Computed values

[transition-state theory on r2SCAN+rVV10] amorphous SiO2 surface with an OH density of 4.1 nm⁻², reaction [C6H4N3]* + Ru(EtCp)2 → EtCp* + [C6H4N3]Ru(EtCp) (Ru(EtCp)2 = bis(ethylcyclopentadienyl)ruthenium) at a full inhibitor layer of benzotriazole (bound by benzotriazole + OH* → C6H4N3* + H2O; 2.1 per nm²), less one molecule per cell,, 1.45 nm² supercell, gas pressure 10 Pa (remark: not checked against measurements; from a constrained structure, not a true saddle; one patch of a glass that a learned potential made; the reference layer relaxed to a lower form; the separated products may be too high; the slab has a lower form; with estimated vibrations): log10 of net reaction events per site per second at 150 °C, disregarding competing reactions = -29.4, log10 of net reaction events per site per second at 250 °C, disregarding competing reactions = -23.2, log10 of net reaction events per site per second at 350 °C, disregarding competing reactions = -18.9
[DFT (r2SCAN)] Mo (space group Im-3m), under a constant hydrostatic pressure of 4 GPa, in tension along [100], other stresses relaxed, stress and strain counted from the hydrostatic state: enthalpy per atom at 15% tensile strain relative to zero strain = 307.1 meV per atom
[rev-vdW-DF2//r2SCAN+rVV10] disordered RuO2 layer on Ru(0001), with 3.8 OH per nm² (a model of ruthenium's native oxide), reaction O-H* + Ru(tmm)(CO)3 → O-Ru(CO)3(tmm·H)* (Ru(tmm)(CO)3 = tricarbonyl(trimethylenemethane)ruthenium) at a full inhibitor layer of aniline (bound by aniline + OH* → C6H6N* + H2O; 3.8 per nm²), less one molecule per cell,, 1.57 nm² cell (remark: not checked against measurements; its electronic state is in doubt; one patch of a glass that a learned potential made): TS energy relative to separated reactants = 0.68 eV, activation energy Ea referenced to the adsorbed state = 1.46 eV, transition-state energy difference between the inhibited and uninhibited surfaces (inhibited − uninhibited, each at its best site) = 0.58 eV
[PBEsol ΔSCF on r2SCAN+rVV10 geometries] clean (0001) surface of ruthenium, F atom (bonded to W, and to Ru of the surface; F-W 1.99 Å, F-surface Ru 2.25 Å; one of 3 alike) of intact adsorbed WF6, adsorbate coverage of 0.99 per nm² (remark: not checked against measurements): F 1s core-level shift (CLS) from F bound to W in gas-phase WF6 after conversion to the vacuum scale by adding the adsorbate-free surface's work function = -4.02 eV
[r2SCAN with semicore states] In-Ga-Zn oxide (amorphous, 3:1:1 metal atomic ratio), O atom (bonded to 3 In at 2.07 to 2.25 Å), defect-free quenched configuration #4 (remark: such values missed their lab check; a learned potential made the glass): oxygen-17 quadrupolar coupling C_Q = 4.86 MHz
[DFT (PBEsol)] Ge(100)-(2×1) surface made up of H–Ge–Ge–OH dimers with all OH groups on one side of the row, band of the bend of OH bonded to Ge (3 modes per cell) at the reacting site before the step O-H* + Hf(NEtMe)4 → O-Hf(NEtMe)3* + HNEtMe, supercell cross-section 1.3 nm²: ω_harm (intensity-weighted mean) = 911 cm^-1
[DFT (r2SCAN)] magnesium-doped GaAs (F-43m) with a dopant concentration of 3.4×10²⁰ atoms/cm³ (1.56% of the gallium replaced), periodically repeated neutral dopants, lattice constants fixed at the undoped r2SCAN values, no SOC (remark: the same calculation in HSE06 missed its lab check): calculated shift in bandgap energy from the undoped to the doped crystal (host-like band edges) = 0.004 eV
[r2SCAN ΔSCF on r2SCAN+rVV10 geometries] bare Ir(111), Co atom (in C6H5CoO; bonded to 6 C, and to 3 Ir of the surface) of the adsorbed product of the step CoCp(CO)2 → Co(C5H5)(CO)* + CO*, coverage 0.98 per nm² (remark: not checked against measurements; the product may have lower forms; less sure for a transition metal in a compound): core-level Co 2p3/2 binding-energy shift (relative to Co bonded to 7 C in gaseous CoCp(CO)2, after adding the adsorbate-free surface's work function) = -2.23 eV, initial-state part of the Co 2p3/2 shift (relative to Co bonded to 7 C in gaseous CoCp(CO)2, after adding the adsorbate-free surface's work function) = 1.08 eV, final-state (screening) part of the Co 2p3/2 shift (relative to Co bonded to 7 C in gaseous CoCp(CO)2, after adding the adsorbate-free surface's work function) = -3.31 eV
[DFT (r2SCAN)] NiSi (space group Pnma), diffusion of interstitial P, stable configuration: substitutional P on the Ni sublattice plus the ejected Ni atom (remark: not checked against measurements; reaching this path from the most stable site may cost more): activation energy for migration along [010] neglecting zero-point energy = 1.62 eV, ZPE-corrected diffusion barrier along [010] = 1.61 eV
[harmonic transition-state theory on optB88-vdW//rev-vdW-DF2] reaction Rh(acac)3* + H* → Rh(acac)2* + Hacac* on Rh(211), Hacac: acetylacetone (enol), acac: acetylacetonate (remark: the same calculation in rev-vdW-DF2 missed its lab check on barriers; the saddle is only one stage's, and another may be higher; DFT didn't follow the whole path): log10 of the site-normalized forward rate constant in s⁻¹ at unit coverages, 200 °C = -2.8, log10 of the site-normalized forward rate constant in s⁻¹ at unit coverages, 300 °C = 0.0, log10 of the site-normalized forward rate constant in s⁻¹ at unit coverages, 400 °C = 1.9, log10 of the site-normalized backward rate constant in s⁻¹ at unit coverages, 300 °C = -16.5
[RPBE//rev-vdW-DF2] elementary step SiCl4* → SiCl3* + Cl* on the Si-terminated (011) surface of PtSi (axes b < a < c) (remark: the reactant is unbound in this method, so this means little): reaction barrier measured from the adsorbed reactant = 0.79 eV
[RPBE ΔSCF on r2SCAN+rVV10 geometries] bare CoSi2(111), ending in a Si-Co-Si trilayer, surface Co atom (bonded to 7 Si, and to Sn of the adsorbate; 0.3 Å below the adsorbate-free surface's top heavy atom) beside intact adsorbed Sn(NMe2)4, coverage 0.91 per nm² (remark: its lab check passed, but had no case like this; partly dissociated, with a bond stretched by over 18%; at best metastable, as a reacted form is lower): binding energy offset of the cobalt 2p3/2 photoemission peak from the substrate's own peak = -0.10 eV